DFT results

Q: What does PET-OMat-S (machine-learned potential) give for Cr3 Hf2 Mn1 [No. 166] (ε = +3.6% along [11-20], all other strain components zero)?
A: The strain-induced change in total energy is 15.13 meV/atom and the applied uniaxial stress (σ > 0 for tension) is 9.081 GPa.

Q: What does optB88-vdW give for Ag2 As2 Br1 H6 I1 [No. 6]?
A: The V/N is 18.9 Å³/atom.

Q: What does r2SCAN meta-GGA give for Hf1 Se1 [No. 187] (at the lattice parameters of TiSe)?
A: The theoretical E_gap is 0.00 eV.

Q: What does r2SCAN meta-GGA give for Al2 Pt5 Sc1 [No. 139]?
A: The elastic stiffness coefficient c33 is 288.5 GPa, the elastic stiffness coefficient c44 is 106.8 GPa, the polycrystalline Poisson's ratio ν (Hill average) is 0.312, the longitudinal acoustic velocity (polycrystalline average) is 4.720 km s⁻¹, the v_t (polycrystal) is 2.468 km s⁻¹ and the elastic-constant Debye temperature T_D is 332.9 K.

Q: What does r2SCAN meta-GGA give for Cs3 Cu2 P2 Rb1 [No. 6] (-3.6% biaxial strain parallel to (100)) (remark: doubtful)?
A: The static dielectric constant is 12.0.

Task: estimate the r2SCAN+rVV10 result for Al4 N3 P1 [No. 156] (at 12 gigapascals).
Answer: theoretical E_gap 0.00 eV

Q: What does DFT (PBEsol) give for Mo2 Nb2 Ti1 [No. 139]?
A: The N(E) within ~0.2 eV of E_F is 1.186 states/eV per atom, the G_VRH is 61.62 GPa, the Hill Young's modulus E_H is 167.3 GPa, the elastic stiffness coefficient c11 is 306.4 GPa, the elastic stiffness coefficient c12 is 151.0 GPa and the elastic stiffness coefficient c13 is 143.8 GPa.

Task: estimate the HSE06 hybrid DFT result for K1 Li3 O2 [No. 224].
Answer: theoretical E_gap 3.96 eV

Q: What does r2SCAN meta-GGA give for Cd1 F6 Tl2 Zn1 [No. 123] (at 8 gigapascals)?
A: The theoretical E_gap is 4.06 eV.

Task: estimate the r2SCAN+rVV10 result for Ge2 Mn1 Ru1 Y1 [No. 22].
Answer: total magnetic moment per atom 0.58 Bohr magnetons per atom

Task: estimate the r2SCAN+D4 result for KAlSiO4 [I-4] (remark: without LO-TO splitting).
Answer: highest-frequency Γ mode without LO–TO splitting 1031 cm⁻¹

Task: estimate the DFT-LDA result for Cd1 Cs1 F6 Sc1 [No. 149].
Answer: theoretical direct band gap 5.052 eV

Task: estimate the DFT (PBEsol) result for Bi1 Cd1 Sb1 Sn1 [No. 24] (remark: without LO-TO splitting).
Answer: highest-frequency Γ mode without LO–TO splitting 170 cm⁻¹

Task: estimate the MS0 result for Ca2 Hf3 O8 [No. 12].
Answer: ΔH_f -3.59 eV/atom

Q: What does LAK give for Pb1 Te2 Zn1 [No. 115]?
A: The directionally averaged hole effective mass (harmonic mean) is 0.519 mₑ.

Task: estimate the HSE06 hybrid DFT result for Fe3Ga [Immm] (-1% uniaxial strain along [010]).
Answer: softest optical mode frequency at q = 0 (negative if unstable) 149.3 cm⁻¹

Task: estimate the DFT-LDA result for Al1 As4 In3 [No. 160] (+2.4% uniaxial strain parallel to [11-20]) (remark: without LO-TO splitting).
Answer: highest-frequency Γ mode without LO–TO splitting 355 cm⁻¹

Task: estimate the r2SCAN meta-GGA result for Ag2 Cd1 S4 Sn1 [No. 6] (+4.5% uniaxial strain parallel to [100]).
Answer: strain-induced change in total energy 8.419 meV/atom and applied uniaxial stress (σ > 0 for tension) 2.499 GPa

Task: estimate the r2SCAN meta-GGA result for In7N3As3Sb [Imm2] (-2.4% uniaxial strain along [001]).
Answer: length of lattice vector a 4.068 Å, b 4.076 Å, c 38.44 Å, density 6.213 g/cc, mean NN distance 2.411 Å and shortest N–neighbor distance in the first coordination shell 2.216 Å

Q: What does r2SCAN meta-GGA give for Cu2 Se1 Sn1 Te3 Zn1 [No. 8] (+1% biaxial strain parallel to (001))?
A: The length of lattice vector a is 8.574 Å, the b is 8.615 Å, the c is 7.318 Å, the density is 5.849 g/cc, the mean NN distance is 2.520 Å and the shortest Se–neighbor distance in the first coordination shell is 2.432 Å.

Q: What does r2SCAN meta-GGA give for Sc1 Y1 Zr1 [No. 107]?
A: The basal-plane ρλ is 9.648 10⁻¹⁶ Ω m² and the ρ_0λ along c is 17.34 10⁻¹⁶ Ω m².

Q: What does r2SCAN meta-GGA give for Al2 Bi3 Ga1 H3 Rb3 [No. 146] (+3% uniaxial strain parallel to [1-100])?
A: The strain-induced change in total energy is 3.643 meV/atom and the applied uniaxial stress (σ > 0 for tension) is 1.372 GPa.

Task: estimate the DFT (PBEsol) result for Ga1 Li2 Te4 Tl1 [No. 82] (+2% uniaxial strain parallel to [001]) (remark: without LO-TO splitting).
Answer: highest-frequency Γ mode without LO–TO splitting 345 cm⁻¹

Task: estimate the PET-OMAD-S (machine-learned potential) result for Cd2Zn2Se3Te [R3m].
Answer: V/N 26.7 Å³/atom